Calculated properties

amorphous phase of In-Ga-Zn-O with 1:3:6 cation stoichiometry, O atom (bonded to 2 Ga and 1 Zn; 3.93 Å from the defect) at an O vacancy holding one H (charge +1; as H on metal; the missing O was bonded to 1 In, 1 Ga and 2 Zn; nearest metals Zn at 1.9 Å, Zn at 2.0 Å, Ga at 2.4 Å, In at 2.4 Å and Zn at 2.9 Å) / HSE06 on r2SCAN geometries (remark: such values missed their lab check; a learned potential made the glass) / nuclear quadrupole coupling constant C_Q of ¹⁷O 4.81 MHz
diamond (C), Au_C, charge +2, spin 1/2, about C3v symmetry, nucleus: C with 4 C at 1.53 to 1.57 Å, 2.56 Å from the atom with the most spin, mean of 6 alike / r2SCAN on HSE06 geometries / net spin within the atom's Voronoi cell 0.009 electrons
cyclo[CCHCHCHCHCH]* + * → cyclo[CCCHCHCHCH]* + H* over Pt(111) / optB88-vdW//rev-vdW-DF2 (remark: the same calculation in rev-vdW-DF2 missed its lab check) / activation energy from the adsorbed reactant 0.72 eV
Ge, Sb_Ge-Al_Ge pair, at the measured lattice, charge 0, atom: Ge with 1 Al at 2.43 Å and 3 Ge at 2.44 Å, 2.4 Å from the defect / r2SCAN meta-GGA / net Bader charge on Ge in the ground state -0.50 e / Bader charge difference Δq of Ge (defective minus pristine crystal) -0.50 e
a free-standing (0001) film of 7 cation layers cut from wurtzite (P63mc) ZnO, 2×2 cell, with 2 × (OH⁻ added on the positive face and H⁺ added on the negative face) per 36 Å² cell / r2SCAN+rVV10 (remark: not checked against measurements) / tensile (+) or compressive (−) surface stress along the cell's 6.46 Å axis 1.12 N/m / tension-positive surface stress at right angles to the cell's 6.46 Å side 1.16 N/m / shear surface stress along the 6.46 Å cell edge (absolute value) 0.08 N/m
4H-SiC (space group P6₃mc) in which Pb replaces 2.78% of the C atoms (1.3×10²¹ cm⁻³), periodic array of neutral dopants, site beside 4 Si (hexagonal), at the undoped r2SCAN lattice, site symmetry 3m, no spin-orbit coupling / HSE06 on r2SCAN geometries (remark: not checked against measurements; another form is close in energy, and other methods may prefer it) / computed band centre of the second-lowest impurity band in the band gap above the VBM 1.15 eV / computed second-lowest in-gap impurity band bottom above the VBM 0.92 eV / computed second-lowest in-gap impurity-band top, E − E_VBM 1.85 eV / electron occupancy of the next-to-lowest impurity band in the gap 100 % / Pb character of the second-lowest impurity band in the band gap 31 % / share on Pb's neighbours of the second-lowest impurity band in the gap 21 %
cubic Y2O3 in Ia-3, Al on Y's site next to Si on Y's site, charge 0, spin 1/2, on the Y site with 6 O at a mean 2.28 Å and the Y site with 6 O at a mean 2.28 Å, about C1 symmetry, nucleus: Al with 5 O at 1.84 to 2.08 Å, part of the defect, 5.55 Å from the atom with the most spin / DD-PBE0 on HSE06 geometries (remark: this charge is never the stable one) / net spin within the atom's Voronoi cell 0.000 electrons
tausonite (TiSrO3), Be_Ti / HSE06 hybrid DFT (remark: the host's gap is unsure) / (2+/2-) defect level above the top of the valence band 1.09 eV / (2+/2-) defect level below the bottom of the conduction band 2.24 eV
amorphous phase of In-Ga-Zn-O with 1:4:1 cation stoichiometry, O atom (bonded to 2 Ga and 1 Zn; 3.93 Å from the defect) at interstitial H (charge +1; as a hydroxyl; nearest metals Ga at 2.3 Å, Ga at 2.6 Å, In at 2.7 Å, Zn at 3.0 Å and Ga at 3.2 Å) / r2SCAN meta-GGA (remark: such values missed their lab check; a learned potential made the glass) / nuclear quadrupole coupling constant C_Q of ¹⁷O 5.04 MHz / asymmetry parameter η of the electric field gradient tensor 0.06
shorted capacitor of tetragonal (P4mm) PbTiO3 (001) between Ru(0001) electrodes, 11 cation planes thick, ending in TiO2, hcp Ru strained to fit the film, abrupt single-domain model / TASK on r2SCAN+rVV10 geometries (remark: the same calculation in r2SCAN+rVV10 missed its lab check; a band edge is near the Fermi level in r2SCAN+rVV10, so carriers may spill into the film; electrons in the film probably pin an interface's barrier; includes any change in the interface's bonding) / ferroelectric modulation of the electron barrier height (polarisation away from minus towards the electrode) 0.25 eV
substrate-free HfO2 film 6 cation layers thick, cut parallel to the (001) plane of the monoclinic P21/c crystal, 2×1 cell, bare, doped with 1 Nb for Hf and 1 N for O per 53 Å² cell, dopants in the middle layers / r2SCAN+rVV10 (remark: not checked against measurements) / average effective coordination number of Nb 5.7 / average bond length d_avg at the Nb site 2.034 Å / mean Bader charge qB of niobium 2.74 e / average cation coordination of N 4 / average bond length d_avg at the N site 2.170 Å / mean Bader charge qB of nitrogen -1.58 e
the reaction Ir(CH2CHCH2)(CO)3* + O* → Ir(CH2CHCH2)(CO)2* + CO2* on Ir(100) / rev-vdW-DF2 (remark: this method puts whole depositions too far uphill) / reaction energy relative to isolated adsorbed species, without coadsorbate interactions 0.46 eV